DFT results

According to r²SCAN+rVV10, a free-standing (100) slab of tetragonal (P42/nmc) ZrO2 with 8 cation layers (indexed on a 3.6 × 3.6 × 5.2 Å cell, with 4 H2O taken up on each face per 37 Å² cell) (remark: this method missed its lab check) has a surface energy (mean of both faces, relative to the crystal and free H2O at 0 K) of -0.48 J/m². According to r²SCAN on r²SCAN+rVV10 geometries, an isolated slab with 6 metal-atom layers built from bulk antipolar Pbca HfO2 in the (001) orientation (indexed on a 10.0 × 5.2 × 5.0 Å cell, with 5 H2O taken up on each face per 52 Å² cell) (remark: the same calculation in r2SCAN+rVV10 missed its lab check) has a surface energy (mean of both faces, relative to the crystal and free H2O at 0 K) of -0.24 J/m² and an energy change from the bare film (per H2O taken up, negative if favorable) of -1.408 eV. At the one-shot HSE06 on r²SCAN+rVV10 orbitals and geometries level, a free-standing Hf0.5Zr0.5O2 slab (parent phase: polar orthorhombic Pca21, orientation: (110), cation layers: 8) (polar axis c, Hf and Zr in alternate planes, with 3 H2O taken up on each face per 37 Å² cell) (remark: the same calculation in r2SCAN+rVV10 missed its lab check) shows a surface energy (mean of both faces, relative to the crystal and free H2O at 0 K) of -0.27 J/m² and an energy change from the bare film (per H2O taken up, negative if favorable) of -1.424 eV.